Simulation summary

At the RPBE level, the (11-20) surface of InY2AlN4 (P3m1) (9.0 Å film) shows a conduction band minimum below the vacuum level of 2.09 eV.
At the r2SCAN level, a neutral vacant O site (2-fold site) in MgV₂O₆ (C2/m) (27-atom host supercell) shows a maximum atomic displacement in the host lattice of 0.374 Å.
According to PBEsol, ScIn₃O₆ (R32) has a volume of 12.5 Å³/atom.
According to HSE06, P substituting for Se (site 4 of 4) in WMo₃S₄Se₄ (P3m1) (with 25% phosphorus) has a calculated E_LUMO − E_HOMO of 0.000 eV.
According to PBEsol, Sc2AlRu (P4/mmm) has a bulk modulus K of 118 GPa.
At the PBEsol level, YScTa₂O₈ (P2) shows a mean bond length at the Y site for 8-fold coordination of 2.425 Å and a mean bond length at the Sc site for 8-fold coordination of 2.368 Å.
At the PBEsol level, the (112̄0) Al₂PAs surface (P3m1) (11.8 Å thick layer) shows a VBM depth below vacuum of 5.52 eV.
At the MS2 level, the (112̄0) SnGeSeTe surface (R3m) (6.3 Å thick layer) shows a VBM depth below vacuum of 4.80 eV.
At the PBEsol level, the (110) BPC₂ surface (P222₁) (14.3 Å thick layer) shows a surface energy per unit area of 2.09 J/m^2.
At the PBEsol level, Al₅PSb₃As (Cm) shows an enthalpy of formation of -0.23 eV per atom.
At the revPBE level, the (100) VMnP surface (P4/nmm) (8.7 Å thick layer) (remark: doubtful: it includes the strain energy of another functional's geometry) shows a surface energy per unit area of 1.96 J/m^2.
As measured, bulk AlN (zincblende, F-43m) has a band gap of 5.34 eV. At the PBEsol+D3 level, the (110) surface of AlN (F-43m) (6.2 Å film) shows a calculated band-gap energy of 2.46 eV.
According to PBEsol, an atomically thin sheet of ScBiSb₂Te₆ (remark: doubtful) has a VBM depth below vacuum of 5.39 eV.
At the PBE+D3(BJ) level, neutral interstitial Se in Sn₂Pt₂SSe₇ (P3m1) (36-atom host supercell) shows a mean density of states in a window of roughly ±0.4 eV centred on EF of 0.288 states/eV per atom.
At the PBEsol level, an atomically thin sheet of VCrCl₆ shows a highest spin magnetic moment among all atomic sites of 2.862 Bohr magnetons.
At the PET-OMat-S (machine-learned potential) level, a neutral Ga vacancy (site 4 of 4) in In2Ga4PSb5 (Pm) (24-atom cell, from the pure elements) shows an energy of formation of 2.15 eV.